First-principles data

Calculations on intermetallic EuLuHgCd (I$\bar{4}$m2) with DFT-PBE yield a theoretical density of 9.847 g/cm3, an average distance from each atom to its closest neighbor of 3.273 Å, an average distance from Eu to its 8 nearest neighbors of 3.273 Å and an average distance from Lu to its 8 nearest neighbors of 3.273 Å.

Calculations on AgBiSeS (P2/m) with DFT-PBEsol yield a theoretical density of 7.865 g/cm3, an average distance from each atom to its closest neighbor of 2.773 Å, an average distance from Se to its 6 nearest neighbors of 2.832 Å and an average distance from S to its 6 nearest neighbors of 2.828 Å.

Calculations on Pt$_{3}$PdBi$_{3}$Sb$_{5}$ (platinum palladium bismuth antimonide) (P1) with DFT-PBE yield a theoretical density of 10.84 g/cm3, an average distance from each atom to its closest neighbor of 2.732 Å, an a of 6.656 Å, a b of 6.658 Å, a lattice parameter c of 6.664 Å and an average distance from Bi to its 4 nearest neighbors of 2.855 Å.

Calculations on elemental potassium (K) (Fm$\bar{3}$m) with DFT-PBE yield a theoretical density of 0.880 g/cm3. As measured, K (cubic, Im-3m) has a density of 862 kg/m³, or 0.862 g/cm³ (298 K).

Calculations on intermetallic SrZn$_{5}$ (P6/mmm) with DFT-PBEsol yield a theoretical density of 6.463 g/cm3, an average distance from each atom to its closest neighbor of 2.698 Å, an a of 5.424 Å, a lattice parameter c of 4.180 Å and an average distance from Zn to its 6 nearest neighbors of 2.632 Å. Experimentally, it has a = 5.549, c = 4.283 Å (D2d).

Calculations on intermetallic Cu$_{7}$AgCd$_{4}$ (Amm2) with DFT-PBE yield a theoretical density of 8.903 g/cm3, an average distance from each atom to its closest neighbor of 2.636 Å, an a of 8.091 Å, a b of 5.078 Å, a lattice parameter c of 9.100 Å and an average distance from Cu to its 6 nearest neighbors of 2.546 Å.

With DFT-PBE, we obtain for CsRbCd$_{2}$F$_{6}$ (cesium rubidium cadmium fluoride) (Fm$\bar{3}$m) a theoretical density of 4.967 g/cm3, an average distance from each atom to its closest neighbor of 2.454 Å, an a of 9.066 Å, an average distance from Cs to its 12 nearest neighbors of 3.205 Å and an average distance from Rb to its 12 nearest neighbors of 3.205 Å.

Calculations on PdPt$_{3}$Ge$_{4}$ (palladium platinum germanide) (Pm) with DFT-PBEsol yield a theoretical density of 12.67 g/cm3, an average distance from each atom to its closest neighbor of 2.487 Å, an a of 5.740 Å, a b of 3.669 Å, a lattice parameter c of 6.115 Å and a β (conventional cell) of 90.07 degrees.

Calculations on Cu$_{3}$AgBr$_{4}$ (copper silver bromide) (P$\bar{4}$3m) with DFT-PBE yield a theoretical density of 5.078 g/cm3, an average distance from each atom to its closest neighbor of 2.519 Å, an a of 5.869 Å, an average distance from Ag to its 4 nearest neighbors of 2.699 Å and an average distance from Cu to its 4 nearest neighbors of 2.493 Å.

Calculations on HfTiZr$_{2}$O$_{8}$ (hafnium titanium zirconium oxide) (C222) with DFT-PBEsol yield a theoretical density of 5.552 g/cm3, an average distance from each atom to its closest neighbor of 2.005 Å, an a of 5.557 Å, a b of 10.39 Å, a lattice parameter c of 5.563 Å and an average distance from Hf to its 6 nearest neighbors of 2.069 Å.

Calculations on InGa$_{3}$Al$_{2}$As$_{4}$N$_{2}$ (Cm) with DFT-PBE yield a theoretical density of 5.005 g/cm3, an average distance from each atom to its closest neighbor of 2.168 Å, an a of 19.72 Å, a b of 3.761 Å, a lattice parameter c of 6.313 Å and a β (conventional cell) of 90.18 degrees.

Calculations on SiGe$_{7}$ (P$\bar{4}$3m) with DFT-PBEsol yield a theoretical density of 4.967 g/cm3, an average distance from each atom to its closest neighbor of 2.428 Å, an a of 5.640 Å, an average distance from Si to its 4 nearest neighbors of 2.413 Å and an average distance from Ge to its 4 nearest neighbors of 2.446 Å.